First-principles data

We ran HSE06//r2SCAN+rVV10 on the reaction OH(surface) + 1/2 Br2(g) → Br(surface) + 1/2 O2(g) + 1/2 H2(g) on Br-exchanged hydroxylated wurtzite ZnO(0001) (initially 5.6 bridging OH per nm², 0.9 OH per nm² converted to Br) (1.08 nm² cell) (remark: not checked against measurements; a rebuilt layer, which a real surface needn't reach; the polar slab has an unscreened field) and found that its mean reaction energy (from zero up to this coverage) is 0.60 eV.
When an In atom (bonded to 6 O at 2.10 to 2.31 Å) in amorphous mixed oxide of indium, gallium and zinc in the atomic proportions 1:1:2 (defect-free, quenched sample 6) is calculated with LAK on r2SCAN geometries (remark: such values missed their lab check, which had only other elements; a learned potential made the glass), the quadrupole coupling C_Q of ¹¹⁵In is 314 MHz.
We ran r2SCAN on the 12 O atoms (those within 4 Å of the defect) at an O vacancy (charge 0; the missing O was bonded to 4 Zn; nearest metals Zn at 1.7 Å, Zn at 1.9 Å, Zn at 1.9 Å, Zn at 3.0 Å and In at 3.4 Å) in amorphous mixed oxide of indium, gallium and zinc in the atomic proportions 1:1:4 (remark: not checked against measurements; a learned potential made the glass) and found that its mean initial-state O 1s binding-energy shift (relative to the same atoms without the defect) is -0.06 eV.
When a free-standing 0.22 nm thick (0001) film of Os (osmium) (No. 194) (1 atomic layer, 300 K, current along [1-100]) is calculated with PBEsol on rescaled r2SCAN geometries (remark: not checked against measurements; the relaxation wasn't fully converged; functionals differ widely on its moments), the ballistic conductance per width (Fermi level shifted by -0.2 eV) is 10.6 G₀/nm, the ballistic conductance per width (Fermi level shifted by -0.1 eV) is 10.8 G₀/nm, the ballistic conductance per width (Fermi level shifted by +0.1 eV) is 11.2 G₀/nm and the ballistic conductance per width (Fermi level shifted by +0.2 eV) is 11.3 G₀/nm.
When a Cd_Hf center in monoclinic hafnia (No. 14) (net spin 0 μB at charge 0 and 1 μB at charge -1) is calculated with HSE06 (remark: a lower electronic state was found; one charge is never the lowest (negative U); such values missed their lab check), the relaxation energy (charge 0, from the geometry of charge -1) is 2.29 eV.
We ran RPBE on diffusion of the W self-interstitial along the coincidence interface of tetragonal WSi2(110) with N-terminated TiN(111) (matched at 4:9 surface cells, rotated by 0.2°, TiN strained by 1.2% and 0.4%) (remark: the same calculation in r2SCAN missed its lab check; an idealized interface; a path might leave an antisite behind) and found that its migration barrier in the easiest direction minus the bulk's is 0.65 eV and its migration barrier in the easiest direction minus the bulk's, plus the segregation energy is -7.38 eV.
We ran r2SCAN on a Zn atom (bonded to 4 O; 3.88 Å from the defect) at interstitial H (charge -1; as H on metal; nearest metals Zn at 1.6 Å, Zn at 1.7 Å, In at 2.3 Å, Ga at 3.3 Å and Zn at 3.5 Å) in low-density amorphous InGaZnO4 (5.53 g/cm³) (remark: not checked against measurements; a learned potential made the glass; usually not the lowest form at this charge; without the cell's charged background, about 0.2 eV higher per unit of positive charge; with the core hole its sign may differ) and found that its initial-state Zn 1s binding-energy shift (relative to its element's mean in the defect-free film) is -0.34 eV and its initial-state Zn 1s binding-energy shift (relative to the same atom without the defect) is 0.02 eV.
When the gas-phase dissociation Al(vinyl)3⁺ → Al(vinyl)2⁺ + C2H3 is calculated with ωB97M-V//ωB97X-D3(BJ) (remark: not checked against measurements), the dissociation energy at 0 K is 1.24 eV.
We ran r2SCAN+SOC + Boltzmann transport with a constant mean free path on the titanium iridium silicide TiIrSi (No. 62) (r2SCAN structure, axes b < a < c) (remark: the same calculation in r2SCAN missed its lab check; a component's sign depends on the scattering that is assumed) and found that its ordinary weak-field Hall coefficient at 295 K (negative if electron-like) (field along a) is -1.41 ×10⁻¹⁰ m³/C, its ordinary weak-field Hall coefficient at 295 K (negative if electron-like) (field along b) is -0.669 ×10⁻¹⁰ m³/C, its ordinary weak-field Hall coefficient at 295 K (negative if electron-like) (field along c) is -1.63 ×10⁻¹⁰ m³/C and its ordinary weak-field Hall coefficient at 295 K (negative if electron-like) (averaged over directions) is -1.24 ×10⁻¹⁰ m³/C.
We ran HSE06-D3(BJ)//r2SCAN+rVV10 with a CCSD(T) cluster correction on the etch step (*Si)3SiF + H(g) → (*Si)2SiHF + *Si• (H• breaking the Si-Si back bond) on Si(111) with one F on each top Si atom (1.15 nm² cell) (remark: this method missed its lab check on barriers; its electronic state is in doubt; semilocal DFT tends to lower or remove radicals' barriers; the saddle may be that of another motion) and found that its reverse barrier is 0.85 eV.
When the gas-phase fragmentation of COBr⁺ to Br⁺ and neutral CO is calculated with ωB97M-V//ωB97X-D3(BJ) (remark: not checked against measurements), the dissociation energy at 0 K is 3.23 eV.
When the rutile modification of TiO2 ((101) film strained 50% of the way to the lattice of IrO2, space group P21/c, the ideal rutile cell's axes, single domain at 0 K and fixed strain) is calculated with LDA (remark: the same calculation in r2SCAN+rVV10 missed its lab check; functionals disagree over twofold along one direction; undoped rutile TiO2 comes out much too soft), the lowest principal static permittivity is 159, the middle principal static permittivity is 200 and the highest principal static permittivity is 292.
We ran r2SCAN ΔSCF on r2SCAN+rVV10 geometries on a C atom (in C6H15HfN2; bonded to 2 H, N and C) of the adsorbed product of the step O-Hf(NEtMe)3* → O-Hf(NEtMe)(NMeCHMe)* + HNEtMe (earlier: Hf(NEtMe)4 binds at O-H and loses NEtMe as HNEtMe) on α-cristobalite SiO2(101) with 4.9 single silanols per nm² (coverage 0.61 per nm²) (remark: its lab check passed, but had no case like this; the product may have lower forms) and found that its core-level C 1s binding energy (from the vacuum level of the adsorbate-free surface, calibrated to one measured line) is 290.79 eV.
When wurtzite AlN with Sc on 50% of the cation sites, with the dopants filling adjacent basal planes in turn (stress-free, Al24Sc24N48 cell, single domain) is calculated with HSE06, the piezoelectric constant d33 is 14.7 pm/V, the piezoelectric constant d31 is -6.1 pm/V, the piezoelectric constant d15 is -4.3 pm/V and the piezoelectric constant d33,f of a clamped film (along c) is 7.67 pm/V.
We ran r2SCAN+rVV10 on Ti-doped t-ZrO2 (P42/nmc, 6.25% Ti on cation sites) (clamped to the polar phase's (111) plane at +2% biaxial strain, in its own lowest orientation, one quasi-random Zr30Ti2O64 cell) and found that its volume per cation site is 34.01 Å³ and its mean in-plane stress (positive if tensile) is 2.3 GPa.
When the isolated neutral Y–Sb diatomic system (lowest electronic state found, spin-unrestricted) is calculated with scalar-relativistic ωB97M-V (remark: unlike r2SCAN's), the net number of unpaired spins (0.4 Å apart) is 2, the net number of unpaired spins (0.45 Å apart) is 2, the net number of unpaired spins (1.5 Å apart) is 0.00 and the net number of unpaired spins (1.6 Å apart) is 0.00.
When the gas-phase reaction WF6 + cyclo[NHSiH2NHSiH2] → W(cyclo[NSiH2NHSiH2])F5 + HF (second reactant: a molecular model of a silazane ring of two Si; surface modeled: silicon nitride) is calculated with ωB97X-D3(BJ) (remark: a structure keeps a stray imaginary mode), the activation entropy at 298 K and 1 bar (from separated reactants, singlet path) is -165.5 J/(mol K) and the zero-point contribution to the activation enthalpy (from separated reactants, singlet path) is 0.9 kJ/mol.
We ran HSE06-D3//r2SCAN+rVV10 on ZrCl4 adsorbed on Ge(100)-(2×1), with one H on each dimer atom (coverage 0.78 per nm², intact) (remark: not checked against measurements) and found that its adsorption energy (negative if bound) is -0.82 eV.
We ran PBEsol on monoclinic (P21/c) Hf0.5Zr0.5O2 with Sc on 6.25% of the cation sites, compensating vacancies on 1.56% of the O sites and uncompensated vacancies on 1.56% of the O sites (stress-free, one quasi-random Hf15Zr15Sc2O62 cell) (remark: not checked against measurements) and found that its shortest edge of the pseudocubic cell is 5.116 Å, its middle edge of the pseudocubic cell is 5.181 Å and its longest edge of the pseudocubic cell is 5.280 Å.
When CH2CHCH* → CH2CCH* + H* on Al/Rh-terminated RhAl(110) is calculated with optB88-vdW//rev-vdW-DF2 (remark: not checked against measurements), the reaction energy (each species adsorbed separately) is -0.33 eV.
When the reaction PhPO3H2 → PC6H6O3* + H* (PhPO3H2 = phenylphosphonic acid) on amorphous Al2O3 with 7.2 OH/nm² (1.11 nm² cell, gas at 10 Pa) is calculated with transition-state theory on r2SCAN+rVV10 (remark: this method missed its lab check on sticking probabilities; includes a surface proton's move; no saddle was found; one patch of a glass that a learned potential made; the slab has a lower form), the log10 of the forward rate per site in s⁻¹, ignoring the reverse reaction (250 °C) is 4.3.
When a zero-bias junction of FE HfO2(001) (Pca2_1) with Ta-terminated TaC(111) on both sides (8 cation planes thick, rock-salt TaC strained to fit the film, abrupt single-domain model, polarization counted from cubic fluorite) is calculated with RPBE on r2SCAN+rVV10 geometries (remark: the same calculation in r2SCAN+rVV10 missed its lab check; includes any change in the interface's bonding), the change in the electron barrier on polarization switching (pointing away from the electrode minus toward it) is -0.60 eV.
We ran ωB97M-V/SMD//B3LYP-D4 on the second transition state in the aqueous oxidation of the Si-C bond of Si(OSiH3)3-CH3 (a cluster model of a low-k organosilicate) by H2SO5 (3 further explicit waters, etchant at 1 mol/L, its parts already together, multistep oxidation; at this point: C-O forms, Si-C breaks, O-O breaks and H transfer) (remark: probably too high, as this functional overestimates saddles with a long O-O bond) and found that its Si-C Wiberg bond order (bond to the leaving group) is 0.58, its intrinsic atomic orbital charge on the central Si is 1.80 e and its intrinsic atomic orbital charge on the leaving C is -0.79 e.
We ran ωB97M-V//ωB97X-D3(BJ) on the gas-phase dissociation SiH2MeCl⁺ → SiH2Me⁺ + Cl (remark: not checked against measurements) and found that its dissociation energy at 0 K is 1.61 eV.
We ran r2SCAN on nickel on the Co sublattice at the Σ11 (113)[1-10] symmetric tilt grain boundary in fluorite CoSi2 (1.07 solute atoms per nm²) (remark: the solute's site lies off the boundary plane) and found that its shortest Ni-Si distance is 2.32 Å, its shortest Ni-Co distance is 2.53 Å and its expansion normal to the boundary, relative to the clean one is 0.00 Å.
We ran r2SCAN on HSE06 geometries on a C_i center in β-silicon nitride (charge +1, spin 1/2, about C1 symmetry, nucleus: N with 1 C at 1.36 Å and 2 Si at 1.72 Å, 1.36 Å from the atom with the most spin) and found that its quadrupole coupling eQVzz/h of ¹⁴N is -3.50 MHz and its net spin on the atom (in its Voronoi cell) is 0.051 electrons.
When wurtzite AlN with Hf on 18.8% of the cation sites and compensating vacancies on 6.25% of the cation sites (stress-free, one quasi-random Al36Hf9N48 cell, single domain) is calculated with LDA (remark: not checked against measurements), the elastic constant C11 is 302 GPa, the elastic constant C12 is 136 GPa, the elastic constant C13 is 116 GPa, the elastic constant C33 is 216 GPa and the elastic constant C44 is 92 GPa.
When an N vacancy near the interface of Al2O3 on GaN(0001) (0.9 Å into the GaN from interface 2, the N face, (000-1), of GaN against Al2O3, total charge +2, reaction: H in the N vacancy → the vacancy + H on a nearby anion) is calculated with HISS (remark: one path at one site in one model; not checked against measurements), the forward barrier is 2.17 eV.
We ran r2SCAN on the nitrogen-on-oxygen substitutional defect in amorphous indium-gallium-zinc oxide (In:Ga:Zn molar ratio of 4:2:3) (charge -1, as a nitride ion, with N bonded to Ga at 1.82 Å, Zn at 1.89 Å, Zn at 1.93 Å, In at 2.15 Å) (remark: a learned potential made the glass) and found that its highest harmonic wavenumber of the defect's atoms, with the host held is 786 cm-1 and its Bader charge of that N is -1.56 e.
When ZrO2 (Pca2₁) doped with Ce at 12.5% of the cation sublattice (stress-free, one quasi-random Zr28Ce4O64 cell, uniform polarization reversal with the polar and spacer layers swapping roles) is calculated with r2SCAN (remark: the same calculation in r2SCAN+rVV10 missed its lab check; real films switch at far lower fields), the intrinsic coercive field from the path's steepest slope (forward) is 6.9 MV/cm and the intrinsic coercive field from the path's steepest slope (backward) is 6.1 MV/cm.
When an O atom (bonded to 2 In and 1 Ga; 2.47 Å from the defect) at an O vacancy (charge +2; the missing O was bonded to 3 In and 1 Ga; nearest metals In at 2.1 Å, In at 2.5 Å, In at 2.5 Å, Ga at 2.8 Å and Ga at 3.7 Å) in amorphous mixed oxide of indium, gallium and zinc in the atomic proportions 3:2:1 is calculated with LAK on r2SCAN geometries (remark: such values missed their lab check; a learned potential made the glass), the quadrupole coupling C_Q of ¹⁷O is 5.45 MHz.
When the gas-phase reaction V(OMe)4 → V(OMe)3 + OMe is calculated with PBE0-D3(BJ) (remark: not checked against measurements), the bond dissociation enthalpy at 298 K is 327.1 kJ/mol and the reaction entropy at 298 K and 1 bar is 191 J/(mol K).